Within DFT-PBEsol, monoclinic B4 C4 Cd1 Mg1 (P2/m, no. 10) is found to have a highest zone-centre vibration of the computed cell of 1142 cm⁻¹.
Within r2SCAN+D3(BJ), monoclinic Ca1 Cd1 Cl2 F2 (P2/m, no. 10) is found to have a highest zone-centre vibration of the computed cell of 377.9 cm⁻¹ and an energy of mixing from CdFCl and CaFCl in the R-3m structure of -3.944 meV/atom.
Within DFT-r2SCAN, Heusler Fe2GaV is found to have a highest zone-centre vibration of the computed cell of 322.8 cm⁻¹.
Within SevenNet-l3i5+D3(BJ) (machine-learned potential), cubic Cs2AgTlCl6 is found to have a highest zone-centre vibration of the computed cell of 239.2 cm⁻¹.
orthorhombic Bi1 Cs1 Li2 (Pmmn, no. 59) was studied in DFT-r2SCAN, where its highest zone-centre vibration of the computed cell equals 377.4 cm⁻¹.
monoclinic Cs1 In1 O4 Rb1 Tl1 (P2/m, no. 10) was studied in r2SCAN+D4, where its highest zone-centre vibration of the computed cell equals 475.1 cm⁻¹.
Within PET-MAD-S 1.6 (machine-learned potential), tetragonal Mo2 Nb3 Rh1 (P4/mmm, no. 123) is found to have a highest zone-centre vibration of the computed cell of 242.8 cm⁻¹.
monoclinic Ag1 Al2 Na1 S2 Te2 (C2, no. 5) was studied in DFT-r2SCAN, where its highest zone-centre vibration of the computed cell equals 430.7 cm⁻¹.
orthorhombic BaSnO3 (barium stannate) (Imma, no. 74) was studied in DFT-PBEsol (remark: doubtful: the cell's symmetry or starting geometry may have kept it from a lower structure), where its highest zone-centre vibration of the computed cell equals 742.9 cm⁻¹.
tetragonal O1 S1 Zn2 (I-42d, no. 122) was studied in vdW-DF2, where its highest zone-centre vibration of the computed cell equals 406.9 cm⁻¹.
orthorhombic Hg1 Mg2 Se1 Te3 Zn1 (Amm2, no. 38) was studied in DFT-HSE06, where its highest zone-centre vibration of the computed cell equals 280.3 cm⁻¹ and its energy of mixing from HgZn3SeTe3 and HgMg3SeTe3 in the Amm2 structure equals 22.95 meV/atom.
AlO (I4/mmm) was studied in DFT (LDA), where its highest zone-centre vibration of the computed cell equals 727.4 cm⁻¹.
cubic Mg3 Ni1 O4 (Pm-3m, no. 221) (+3% [110] uniaxial strain, lateral dimensions fixed) was studied in DFT-r2SCAN, where its highest zone-centre vibration of the computed cell equals 555.6 cm⁻¹, its largest spin moment on one atom equals 1.581 μB, its energy relative to the unstrained cell equals 8.626 meV/atom and its uniaxial stress, positive in tension equals 9.727 GPa.
monoclinic In2Ge2O7 (indium germanate) (P21/c, no. 14) was studied in DFT-PBEsol, where its highest zone-centre vibration of the computed cell equals 1023 cm⁻¹.
Pb2Sn2Se2TeS (Cm) was studied in DFT-r2SCAN, where its highest zone-centre vibration of the computed cell equals 179.9 cm⁻¹ and its energy of mixing from PbSnSeTe and PbSnSeS in the C2/m structure equals 3.734 meV/atom.
monoclinic C4 La4 O3 S1 (Cm, no. 8) was studied in DFT-r2SCAN, where its highest zone-centre vibration of the computed cell equals 1914 cm⁻¹.